DFT results

Calculations on the reaction Si(nPr)(OMe)3 → Si(nPr)(OMe)2* + OMe* (with further changes of bonds; Si(nPr)(OMe)3 = trimethoxy(propyl)silane) on a-HfO2 with an OH site density of 6.7 sites/nm² (supercell area 1.19 nm², p_gas = 10 Pa) with transition-state theory on HSE06-D3(BJ)//r2SCAN+rVV10 (remark: r2SCAN+rVV10 missed its lab check on sticking probabilities; a lower path may exist; one patch of a glass that a learned potential made; other bonds change too; the product can fall back, so it assumes a further step that takes 1 s; with estimated vibrations) yield a log10 of the net rate per site in s⁻¹ at 150 °C, for this reaction in the absence of competing ones of 0.3, a log10 of the net rate per site in s⁻¹ at 250 °C, for this reaction in the absence of competing ones of -0.1, a log10 of the net rate per site in s⁻¹ at 350 °C, for this reaction in the absence of competing ones of -3.1 and a log10 of the net rate per site in s⁻¹ at 450 °C, for this reaction in the absence of competing ones of -5.3.
With r2SCAN with semicore states, we obtain for an O atom (bonded to 2 Ga and 2 Zn at 1.83 to 2.49 Å) in amorphous Ga-Zn-O with Ga:Zn = 2:1 (defect-free, melt-quenched sample 2) (remark: such values missed their lab check; a learned potential made the glass) an oxygen-17 quadrupolar coupling C_Q of -3.96 MHz.
With PBE0-D3(BJ), we obtain for gaseous Cu(nacnac)(thf) (nacnac: N,N'-dimethyl-2,4-pentanediiminato, thf: tetrahydrofuran) a molecular dipole moment of 3.74 D, a highest occupied molecular orbital (HOMO) energy of -4.62 eV, a theoretical HOMO-LUMO energy gap of 4.29 eV, a zero point energy of 819.1 kJ/mol, a molar entropy under standard conditions of pressure, 298 K of 581 J/(mol K) and a harmonic wavenumber of the most intense infrared absorption of 1538 1/cm.
With ωB97M-V//r2SCAN+rVV10, we obtain for the reaction O-Sn(NMe2)3* → O-SnH(NMe2)2* + MeN=CH2 (β-hydride elimination; following O-H* + Sn(NMe2)4 → O-Sn(NMe2)3* + HNMe2; the grafted Sn is bonded to one O of the surface) on α-cristobalite SiO2(101) with 4.9 single silanols per nm² (1.63 nm² cell) (remark: not checked against measurements) a ΔE‡ of 2.44 eV.
Calculations on a single Ir adatom on the Cu(111) surface with transition-state theory on RPBE with r2SCAN+rVV10's prefactor (remark: the same calculation in r2SCAN+rVV10 missed its lab check on barriers; only a scale, as the barrier is under 3 kT) yield a site-to-site jump frequency per path along the easiest direction at 100 °C of 1.5e+11 s⁻¹, a site-to-site jump frequency per path along the easiest direction at 250 °C of 3e+11 s⁻¹ and a site-to-site jump frequency per path along the easiest direction at 400 °C of 4.4e+11 s⁻¹.
With HSE06 on r2SCAN geometries, we obtain for a Zn atom (neighbours O at 1.92, 1.95, 2.00 and 2.12 Å; nearest metal Zn at 2.77 Å; 5.04 Å from the defect) at an O vacancy (charge +1; the missing O was bonded to 1 Ga and 3 Zn; nearest metals Ga at 2.0 Å, Zn at 2.1 Å, Zn at 2.3 Å, Zn at 2.4 Å and Zn at 3.5 Å) in amorphous Ga-Zn-O with Ga:Zn = 1:2 (remark: a learned potential made the glass; this form is never the stable one in HSE06) a s-channel spin population in the atom's projector augmented-wave sphere of 0.003 electrons, an atomic p spin population (PAW sphere) of 0.003 electrons and a d component of the site-projected spin magnetisation (PAW sphere) of 0.001 electrons.
With transition-state theory on rev-vdW-DF2//r2SCAN+rVV10, we obtain for (cyclopentadienyl)tris(dimethylamido)hafnium adsorbed on a full inhibitor layer of 1-hexyne (bound by BuCCH → C6H9* + ½ H2; 6.3 per nm²), less one molecule per cell, on bare Ru(0001) (1.57 nm² cell, gas at 10 Pa) (remark: not checked against measurements; with estimated vibrations) a log10 θ_eq of the intact molecule at 250 °C, neglecting reactions of -11.2.
Calculations on the reaction of CH3C(O)OOH with GeF(OH)2(SiH3) in water to give CH3COOH and GeF(OH)2(OSiH3) (1 M in pure H2O, no dissociation, no explicit solvent waters) with ωB97M-V/C-PCM//B3LYP-D4 (remark: checked against only a few measurements) yield a Gibbs free energy of reaction at 25 °C of -434.8 kJ/mol.
With transition-state theory on rev-vdW-DF2//r2SCAN+rVV10, we obtain for the reaction C4H11OSi* + H2 → SiMe3(OMe) + H* at a full inhibitor layer of methoxytrimethylsilane (bound by SiMe3(OMe) → SiC4H11O* + ½ H2; 2.6 per nm²) on clean Mo(110) (supercell area 1.54 nm², p_gas = 10 Pa) (remark: r2SCAN+rVV10 missed its lab check on layers' densities and losses; a barrierless path may exist; a higher saddle may lie on the way; a lower path may exist; the adsorbed molecule has a nearly broken bond; the saddle covers only part of the step) a log10 of the net rate per site in s⁻¹ at 150 °C, for this reaction in the absence of competing ones of -6.2, a log10 of the net rate per site in s⁻¹ at 250 °C, for this reaction in the absence of competing ones of -2.4, a log10 of the net rate per site in s⁻¹ at 350 °C, for this reaction in the absence of competing ones of 0.1 and a log10 of the net rate per site in s⁻¹ at 450 °C, for this reaction in the absence of competing ones of 1.1.
Calculations on polar orthorhombic (Pca21) HfO2 with Mg on 3.12% of the cation sites and compensating vacancies on 1.56% of the O sites (clamped to the polar phase's (001) plane at 0% biaxial strain, in its own lowest orientation, one quasi-random Hf31MgO63 cell) with HSE06 on r2SCAN+rVV10 geometries (remark: not checked against measurements) yield a highest occupied electronic level measured from that of the polar Pca2_1 film, with energies lined up at the anions of 0.00 eV and a CBM relative to the polar Pca21 film's CBM, anion-aligned of 0.00 eV.
With HSE06, we obtain for vacant O site near the boundary between non-crystalline Al2O3 and non-crystalline In3GaZn2O8 (3.2 Å deep in a-Al2O3 from interface 1, bonded to 3 Al, for E_F at the valence band edge of a-In3GaZn2O8 and O2 molecules as the reservoir) (remark: one site in one model; not converged with the cell's size; a lower structure may be missing; not checked against measurements) an E_f (q = +2) of -1.56 eV.
With PBE0-D4//rev-vdW-DF2, we obtain for gaseous Cu2(C10H21N2)2 in the saturated vapor over solid Cu2(C10H21N2)2 (C10H21N2 has SMILES CCC(C)N=C(C)[N-]C(C)CC) (molecular crystal, C2/c, Z = 2 (primitive cell), ordered model of the disordered structure) (remark: the same calculation in rev-vdW-DF2 missed its lab check on differences between like compounds; melting and decomposition are ignored; this method overstates metal-organics' vapor pressures, on average over tenfold; the crystal's structure is less sure, from a coarse mesh; a very soft mode may overstate the entropy and pressure) a mole fraction at T(P_vap = 1 Torr) of 1.